DFT results

Crystal & Space group & Case & Method & Remark & Result \\
\hline
baddeleyite-type HfO2 & - & Y_Hf–Sn_Hf, charge +1, spin 1, about C1 symmetry, nucleus: Sn with 6 O at 2.00 to 2.13 Å, part of the defect, 4.52 Å from the atom with the most spin & DFT-HSE06 & - & net spin on the atom (in its Voronoi cell) -0.007 electrons; net s spin on the atom (in its PAW sphere) -0.003 electrons; net p spin on the atom (in its PAW sphere) -0.005 electrons; net d spin on the atom (in its PAW sphere) -0.002 electrons \\
hydroxylated α-cristobalite SiO2(101) (single silanols, 4.9 OH/nm²) & - & band of the Si-O stretch of OH bonded to Si (mixed with the motion of the slab's own bonds; one mode per cell) at the reacting site after the step O-HfBr3* + H2S → O-HfBr2(SH)* + HBr (earlier: HfBr4 binds at O-H and loses Br as HBr), 1.6 nm² cell & rev-vdW-DF2 & such values missed their lab check in r2SCAN+rVV10; the product may have lower forms & harmonic wavenumber 920 cm-1 \\
clean Au(111) surface after uptake of 4.6 O atoms/nm² & - & reaction H2O(g) → O(surface) + H2(g), 0.87 nm² cell & r2SCAN+rVV10 & this method missed its lab check; a rebuilt layer, which a real surface needn't reach & mean reaction energy (from zero up to this coverage) 2.34 eV \\
hydroxylated α-Al2O3(0001), with 15.3 bridging OH per nm² & - & C atom (in a molecule with no bond to the surface; bonded to 3 H and Si; one of 3 alike) of intact adsorbed trimethyl(pyrrolidino)silane, coverage 0.73 per nm² & HSE06 ΔSCF on r2SCAN+rVV10 geometries & not checked against measurements & core-level C 1s binding-energy shift (relative to C bonded to 3 H and Si in gaseous SiMe3(NC4H8)) -0.79 eV \\
OH-covered bixbyite In2O3(111), bridging OH site density 3.4 per nm² & - & reaction O-H* + InEt2(hmds) → O-InEt2* + SiMe3(NHSiMe3) (first ligand exchange; hmds = bis(trimethylsilyl)amido), 1.78 nm² cell & rev-vdW-DF2//r2SCAN+rVV10 & not checked against measurements & adsorption energy before reaction (negative if bound) -1.58 eV; reaction energy (from the separated reactants to the separated products) -0.14 eV; reaction energy (from the separated reactants to the separated products, at the best site found) -1.26 eV; reaction energy (from the separated reactants to the adsorbed products, before desorption) -1.62 eV; desorption energy of the gaseous product 1.48 eV \\
O vacancy decorated with 2 F atoms near the amorphous HfO2/amorphous SiO2 interface & - & 5.5 Å into the amorphous HfO2 from interface 1 & DFT-HSE06 & one site in one model; a lower structure may be missing; not checked against measurements & binding energy (positive if bound) relative to 2 free F atoms (Fermi level at the VBM of amorphous HfO2) 4.06 eV; binding energy (positive if bound) relative to 2 free F atoms (Fermi level at mid-gap of amorphous HfO2) 9.61 eV \\
extra O atom at an interstitial site near the amorphous SiO2/amorphous InGaZnO4 interface & - & 3.7 Å into the amorphous InGaZnO4 from interface 1, bonded to 1 O at charge +2, bonded to 2 Ga + 1 In at charge -2, Fermi level at the VBM of amorphous InGaZnO4, against O2 molecules & HISS & one site in one model; its depth differs with its charge; not checked against measurements & formation energy (charge -1) 3.89 eV \\
near-interface Si dangling bond with three C neighbours at nitrided SiO2 on the (0001) and (000-1) faces of 4H-SiC & - & 0.7 Å into the 4H-SiC from interface 1, the Si face, (0001), of 4H-SiC against nitrided SiO2, total charge 0, reaction: Si• + HCl → Si-Cl + H & HISS & one path at one site in one model; not checked against measurements & forward barrier 0.25 eV; reverse barrier 0.77 eV; reaction energy (final less initial state) -0.52 eV \\
W & Pm-3n & Be_i diffusion & PBEsol on r2SCAN geometries & not checked against measurements; activation energies built on it missed their lab check & migration barrier (in all three dimensions) 0.33 eV \\
bare (110) surface of NiAl & - & ordered monolayer of the phosphonic acid C18H39O3P (R-PO(OH)2 → RPO3* + H2, R = octadecyl), 3.46 molecules per nm², 2 per cell & BEEF-vdW on rev-vdW-DF2 geometries & not checked against measurements & work function of the uncoated surface 4.90 eV \\
decomposition of surface-bound MoO2F2 to surface-bound MoO2F and F on Mo(110) already carrying 10.7 F adatoms per nm² & - & 1.12 nm² cell & rev-vdW-DF2 & this method missed its lab check on clean surfaces' barriers; the layer rearranges into a higher form than its reference, and a lower one may exist; the layer has a lower arrangement that the search missed; the saddle has no imaginary mode on a rigid slab; an earlier saddle may be higher & activation barrier from the adsorbed reactant 0.13 eV \\
amorphous gallium zinc oxide with an atomic Ga:Zn ratio of 5:1 & - & O atom (bonded to 2 Ga and 1 Zn; 3.34 Å from the defect) at interstitial H (charge -1; as a hydroxyl; nearest metals Ga at 2.4 Å, Ga at 2.6 Å, Zn at 2.6 Å, Ga at 2.7 Å and Zn at 2.9 Å) & DFT-r2SCAN & such values missed their lab check; a learned potential made the glass; metals trap two of the electrons; includes a lasting rearrangement of the glass & quadrupole coupling C_Q of ¹⁷O 5.60 MHz; field-gradient asymmetry η 0.44 \\
non-crystalline GeS2 & - & reaction S-S + CH3OH → S-OCH3 + H-S of one molecule with one S-S bond, at one 2.05 Å bond picked as typical, with the attacked S bonded to 1 S and 1 Ge, and the leaving S to 1 S and 1 Ge at an angle of 93° to the bond & rev-vdW-DF2 on r2SCAN+rVV10 geometries & barely checked against measurements; a learned potential made the glass; probably about 0.2 eV too low, to judge by coupled cluster on molecules; the highest of 2 saddles & transition-state energy (relative to the free gas and the empty glass) 1.88 eV; activation barrier (from the molecule's lowest state beside the bond) 2.15 eV \\
H interstitial in amorphous In-Ge-O (In:Ge = 5:1) & - & - & DFT-HSE06 & a learned potential made the glass; probably too shallow; leaves out levels buried in the valence band & standard deviation over sites of the filled Kohn-Sham level of H (charge -1) 0.17 eV \\
Si2N2O & Cmc21 & Sc_Si, net spin 2 μB at charge +1 and 1 μB at charge 0 & DD-r2SCAN & such values missed their lab check & relaxation energy (charge +1, from the geometry of charge 0) 0.98 eV; Huang Rhys factor (charge +1, from the geometry of charge 0) 14; effective phonon energy (charge +1, along the +1/0 configuration coordinate) 62 meV; relaxation energy (charge 0, from the geometry of charge +1) 1.12 eV; Huang Rhys factor (charge 0, from the geometry of charge +1) 15; effective phonon energy (charge 0, along the +1/0 configuration coordinate) 68 meV \\
uncovered (100) face of Si0.5Ge0.5, reconstructed into asymmetric dimers with primitive (2×2) periodicity & - & Si atom (in SiH3; bonded to 3 H, and to Si of the surface) of reacted Si2H6 (split into SiH3 (on Si) and SiH3 (on Ge)), coverage 0.82 per nm² & HSE06 ΔSCF on r2SCAN+rVV10 geometries & not checked against measurements; one random arrangement of the alloy; other products may be lower & core-level Si 2p3/2 binding-energy shift (relative to Si bonded to 3 H and Si in gaseous Si2H6) -1.80 eV \\
ordered Ga0.5Al0.5Sb & P-4m2 & Ru_Ga, an ordered alloy & DD-RSH-CAM & - & highest stable charge 1 e \\
cubic Y2O3 & Ia-3 & Ge on Y's site next to N on O's site, charge -1, spin 1/2, on the Y site with 6 O at a mean 2.28 Å, about C1 symmetry, nucleus: Ge with 1 N at 1.82 Å and 2 O at 1.91 to 1.95 Å, part of the defect and with the most spin & DD-PBE0 on HSE06 geometries & this charge is never the stable one & quadrupole coupling eQVzz/h of ⁷³Ge 65.8 MHz; net spin on the atom (in its Voronoi cell) 0.469 electrons \\
Ru & Fm-3m & in shear on (110) along [1-10], other stresses relaxed & DFT-r2SCAN & past the first instability in r2SCAN & distance between the Ru-Ru neighbours that the load stretches most (at 14% shear strain) 2.782 Å; distance between the Ru-Ru neighbours that the load stretches most (at 17.5% shear strain) 2.813 Å; distance between the Ru-Ru neighbours that the load stretches most (at 21% shear strain) 2.845 Å; distance between the Ru-Ru neighbours that the load stretches most (at 24.5% shear strain) 2.880 Å; distance between the Ru-Ru neighbours that the load stretches most (at 26.4% shear strain) 2.900 Å; distance between the Ru-Ru neighbours that the load stretches most (at 28% shear strain) 2.918 Å \\
ZrSi2 & Cmcm & interstitial Ar, most stable site, Ar takes a site of Si and pushes that atom out, Ar next to 2 Zr and 7 Si, host Si displaced off the lattice sites & DFT-r2SCAN & - & vibrational energy ħω of Ar in the fixed host (lowest of three modes) 20 meV; vibrational energy ħω of Ar in the fixed host (middle of three modes) 23 meV; vibrational energy ħω of Ar in the fixed host (highest of three modes) 44 meV \\
Hf0.5Zr0.5O2 (polar orthorhombic Pca2₁) doped with Eu on 6.25% of the cation sublattice and charge-balanced by vacancies on 1.56% of O sites & - & stress-free, one quasi-random Hf15Zr15Eu2O63 cell, uniform polarization reversal with the polar and spacer layers swapping roles & r2SCAN+rVV10 & - & mean travel of the anions relative to the cations 0.531 Å; effective charge of an anion over its travel -1.96 e \\
amorphous indium zinc oxide with an atomic In:Zn ratio of 5:1 & - & O atom (bonded to 3 In at 2.08 to 2.10 Å) (the higher in coupling of 2 such), defect-free, quenched sample 3 & r2SCAN with semicore states & such values missed their lab check; a learned potential made the glass; the sign means little, as η is near 1 & quadrupole coupling C_Q of ¹⁷O 2.74 MHz \\
clean (111) surface of rhodium & - & C atom (in CH2O; bonded to 2 H and O, and to Rh of the surface) of the adsorbed product of the step OMe* → H2C=O* + H* (earlier: OMe is adsorbed alone), coverage 1.01 per nm² & RPBE ΔSCF on r2SCAN+rVV10 geometries & not checked against measurements; the product may have lower forms & core-level C 1s binding-energy shift (relative to C bonded to 3 H and O in gaseous MeOH, after adding the adsorbate-free surface's work function) -2.98 eV \\
amorphous Ga-Zn oxide (Ga:Zn = 1:1) & - & O atom (bonded to 2 Ga and 1 Zn; 3.53 Å from the defect) at interstitial H (charge +1; as a hydroxyl; nearest metals Ga at 2.4 Å, Zn at 2.6 Å, Zn at 2.6 Å, Ga at 2.6 Å and Zn at 2.7 Å) & HSE06 on r2SCAN geometries & such values missed their lab check; a learned potential made the glass & quadrupole coupling C_Q of ¹⁷O 4.97 MHz \\
Y dopant on the Hf site at the 180° (010) domain wall in orthorhombic Pca2_1 Hf0.5Zr0.5O2 & - & with the tetragonal pattern kept and the polar layers in register, cations ordered in planes that alternate along c, at -1% biaxial strain across the polar axis, charge -1, defect at (0, 0, 0) of the non-polar parent's cell, one defect per 53 Å² of wall, wall moving with oxygen staying in its cation tetrahedron & r2SCAN+rVV10 & not checked against measurements & barrier for the same area of wall without the defect 0.097 eV \\
GaN & - & In_Ga–Be_Ga, charge -1, atom: In with 4 N at 2.09 to 2.13 Å, part of the defect & HSE06 ΔSCF on r2SCAN geometries & such values missed their lab check, which had only other elements & core-level In 3d binding-energy shift (relative to In on Ga's site at charge 0) -0.45 eV \\
(0001) face of bare cobalt & - & ordered monolayer of the carboxylic acid C7HF5O2 (R-COOH → RCOO* + ½ H2, R = pentafluorophenyl), 2.72 molecules per nm², 1 per cell & rev-vdW-DF2 & not checked against measurements; uncertain by about 0.2 μB & change in the ferromagnetic slab's spin moment on coating -0.1 μB per molecule \\
amorphous InGaZnO4 (cooled at 3 K/ps) & - & O atom (bonded to 2 In, 1 Ga and 1 Zn; 2.99 Å from the defect) at an O vacancy (charge +2; the missing O was bonded to 2 In and 1 Ga; nearest metals In at 2.0 Å, Ga at 2.1 Å, Ga at 2.5 Å, In at 2.7 Å and Ga at 3.3 Å) & DFT-r2SCAN & not checked against measurements; a learned potential made the glass; without the cell's charged background, about 0.2 eV higher per unit of positive charge; with the core hole its sign may differ & initial-state O 1s binding-energy shift (relative to its element's mean in the defect-free film) 0.14 eV; initial-state O 1s binding-energy shift (relative to the same atom without the defect) -0.01 eV \\
C & Fd-3m & Al on C's site next to Mg on C's site, charge 0, spin 1/2, about Cs symmetry, nucleus: Al with 6 C at 1.88 to 2.26 Å and 1 Mg at 2.16 Å, part of the defect, 1.93 Å from the atom with the most spin & DD-PBE0 on HSE06 geometries & - & quadrupole coupling eQVzz/h of ²⁷Al -8.07 MHz; net spin on the atom (in its Voronoi cell) 0.036 electrons \\
(111) face of bare iridium & - & ordered monolayer of the sulfonic acid C12H26O3S (R-SO3H → RSO3* + ½ H2, R = dodecyl), 5.24 molecules per nm², 1 per cell & rev-vdW-DF2 & this kind of calculation missed its lab check & monolayer thickness (from the uncoated surface's top atom to the molecules', not counting H) 16.8 Å \\
Ge(100)-(2×1) with one OH and one H coadsorbed on each dimer in a non-alternating arrangement along the row & - & N atom (in C6H18N3Sn; bonded to 2 C and Sn; one of 3 alike) of the adsorbed product of the step O-H* + Sn(NMe2)4 → O-Sn(NMe2)3* + HNMe2, coverage 0.78 per nm² & HSE06 ΔSCF on r2SCAN+rVV10 geometries & its lab check passed, but had no case like this; the product may have lower forms & core-level N 1s binding energy (from the vacuum level of the adsorbate-free surface, calibrated to one measured line) 403.10 eV \\
Al2O3/Al0.25Ga0.75N(0001) & - & Al atom (bonded to 5 O at 1.80 to 2.08 Å; 1.9 Å from the defect's centre; 2.9 Å into the amorphous Al2O3 from the interface at the Ga face (0001) of Al0.25Ga0.75N) at an O vacancy (charge 0; 3.0 Å into the amorphous Al2O3 from the interface at the Ga face (0001) of Al0.25Ga0.75N) in a stack & r2SCAN ΔSCF on HSE06 geometries & atoms' shifts narrowly missed their lab check; one small model of the interface; the glass has partly ordered; the frozen core made Al's shifts 12% off in test molecules & core-level Al 2p binding-energy shift (relative to the same atom without the defect) -0.73 eV \\